First-principles data

Formula; Space group; Theory; Remark; E_mix (ref. NbTi3Si4 and TaTi3Si4, both Pmmm) [meV atom⁻¹]
TaNbTi6Si8; Fmmm; AM05; doubtful: it includes the strain energy of another functional's geometry; 0.093